DFT results

LiInTe2 (P3m1), neutral In-on-Li antisite, 36-atom cell / DFT-PBEsol / average nearest-neighbor outward relaxation at the defect site 0.095 Å / max. displacement of host atoms 0.142 Å
SnGe3Se2Te2 (P1, no. 1), neutral missing Ge atom (site 3 of 3), 32-atom cell / DFT-PBEsol / average nearest-neighbor outward relaxation at the defect site 0.037 Å / max. displacement of host atoms 0.283 Å
Ge3Si3N8 (Imm2, no. 44), neutral missing N atom (site 2 of 4), 28-atom cell / DFT-r2SCAN / average nearest-neighbor outward relaxation at the defect site 0.006 Å / max. displacement of host atoms 0.127 Å
VTaNbC3 (P3m1), neutral Ta-on-Nb antisite, 24-atom cell / DFT-r2SCAN / average nearest-neighbor outward relaxation at the defect site -0.012 Å / max. displacement of host atoms 0.099 Å
CdZnTe2 (R3m, no. 160), neutral antisite Cd on the Te sublattice (next to 3 Cd and 1 Zn), 28-atom cell / DFT-PBE / average nearest-neighbor outward relaxation at the defect site -0.020 Å / max. displacement of host atoms 0.292 Å
TiNbSi4 (Amm2), neutral Si vacancy (site 2 of 4), 30-atom cell / DFT-PBE / average nearest-neighbor outward relaxation at the defect site -0.062 Å / max. displacement of host atoms 0.275 Å
NiAl (R-3m, no. 166), neutral antisite Ni on the Al sublattice, 32-atom cell / DFT-PBE / average nearest-neighbor outward relaxation at the defect site -0.038 Å / max. displacement of host atoms 0.096 Å
CdZnO2 (P3m1), neutral Cd-on-Zn antisite (site 2 of 2), 32-atom cell / DFT-PBEsol / average nearest-neighbor outward relaxation at the defect site 0.166 Å / max. displacement of host atoms 0.174 Å
Zr3TiN4 (Pm-3m), neutral Ti-on-Zr antisite, 32-atom cell / DFT-r2SCAN / average nearest-neighbor outward relaxation at the defect site -0.043 Å / max. displacement of host atoms 0.069 Å
LiHS (Pmc21, no. 26), neutral missing S atom (site 1 of 2), 24-atom cell / DFT-r2SCAN / average nearest-neighbor outward relaxation at the defect site -1.454 Å / max. displacement of host atoms 1.459 Å
TaAlB4 (Pmmm, no. 47), neutral missing B atom (site 1 of 2), 24-atom cell / DFT-PBE / average nearest-neighbor outward relaxation at the defect site 0.052 Å / max. displacement of host atoms 0.133 Å
SnSSe (P21/m, no. 11), neutral missing Se atom, 24-atom cell / PBE+D3(BJ) / average nearest-neighbor outward relaxation at the defect site 0.090 Å / max. displacement of host atoms 0.474 Å
LiF, neutral missing F atom, 54-atom cell / DFT-PBEsol / average nearest-neighbor outward relaxation at the defect site 0.042 Å / max. displacement of host atoms 0.042 Å
Sc4AlN5 (C2/m, no. 12), neutral missing Sc atom (site 1 of 2), 30-atom cell / DFT-PBEsol / average nearest-neighbor outward relaxation at the defect site 0.123 Å / max. displacement of host atoms 0.156 Å
In2AsSb (P-4m2, no. 115), neutral missing As atom, 32-atom cell / DFT-r2SCAN / average nearest-neighbor outward relaxation at the defect site -0.265 Å / max. displacement of host atoms 0.306 Å
NbWAl6 (Cmmm, no. 65), neutral missing Al atom (site 3 of 3), 32-atom cell / DFT-r2SCAN / average nearest-neighbor outward relaxation at the defect site -0.035 Å / max. displacement of host atoms 0.074 Å
Pt2Pd2GeSi (Pmmm, no. 47), neutral missing Pt atom, 24-atom cell / DFT-r2SCAN / average nearest-neighbor outward relaxation at the defect site -0.029 Å / max. displacement of host atoms 0.099 Å
GaBP2 (R3m, no. 160), neutral antisite P on the Ga sublattice, 28-atom cell / DFT-r2SCAN / average nearest-neighbor outward relaxation at the defect site 0.036 Å / max. displacement of host atoms 0.230 Å
bcc Au, neutral vacancy, 32-atom cell / DFT-PBE / average nearest-neighbor outward relaxation at the defect site -0.099 Å / max. displacement of host atoms 0.099 Å
GeSiO4 (C2221, no. 20), neutral missing O atom (site 1 of 2), 24-atom cell / DFT-PBE / average nearest-neighbor outward relaxation at the defect site -0.286 Å / max. displacement of host atoms 0.487 Å
2H-WSe2 (P63/mmc), neutral W vacancy, 24-atom cell / rev-vdW-DF2 / average nearest-neighbor outward relaxation at the defect site -0.027 Å / max. displacement of host atoms 0.057 Å
Zn2Mn3O8 (P63mc, no. 186), neutral missing O atom (next to 3 Mn and 1 Zn), 26-atom cell / DFT-PBE / average nearest-neighbor outward relaxation at the defect site 0.169 Å / max. displacement of host atoms 0.492 Å
InGa3As2P2 (Pm), neutral In-on-Ga antisite (site 2 of 6), 32-atom cell / DFT-PBEsol / average nearest-neighbor outward relaxation at the defect site 0.139 Å / max. displacement of host atoms 0.166 Å
In2GaAs2Sb (P3m1, no. 156), neutral missing In atom (next to 3 As and 1 Sb), 24-atom cell / DFT-PBEsol / average nearest-neighbor outward relaxation at the defect site -0.405 Å / max. displacement of host atoms 0.636 Å
Sr2H3I (P-3m1, no. 164), neutral missing I atom, 24-atom cell / DFT-r2SCAN / average nearest-neighbor outward relaxation at the defect site -0.009 Å / max. displacement of host atoms 0.019 Å
Si7C (C2/m, no. 12), neutral missing Si atom (site 5 of 7), 32-atom cell / DFT-PBEsol / average nearest-neighbor outward relaxation at the defect site -0.528 Å / max. displacement of host atoms 2.066 Å
SiGe (Cm), neutral Si vacancy (site 5 of 5), 30-atom cell / DFT-PBEsol / average nearest-neighbor outward relaxation at the defect site -0.471 Å / max. displacement of host atoms 1.188 Å
SiO2 (Ima2, no. 46), neutral missing O atom (site 3 of 3), 36-atom cell / DFT-PBEsol / average nearest-neighbor outward relaxation at the defect site -0.340 Å / max. displacement of host atoms 0.342 Å
MnGa4 (Im-3m), neutral Ga vacancy, 30-atom cell / DFT-PBE / average nearest-neighbor outward relaxation at the defect site 0.091 Å / max. displacement of host atoms 0.211 Å
Hf3TiO8 (I-42m, no. 121), neutral missing O atom (3-fold site), 24-atom cell / DFT (LDA) / average nearest-neighbor outward relaxation at the defect site -0.018 Å / max. displacement of host atoms 0.157 Å
Mg5Zn2O7 (C2/m, no. 12), neutral missing Mg atom (site 3 of 3), 42-atom cell / DFT-PBE / average nearest-neighbor outward relaxation at the defect site 0.164 Å / max. displacement of host atoms 0.188 Å
chalcopyrite CuBS2, neutral antisite B on the Cu sublattice, 32-atom cell / DFT-r2SCAN / average nearest-neighbor outward relaxation at the defect site -0.221 Å / max. displacement of host atoms 0.227 Å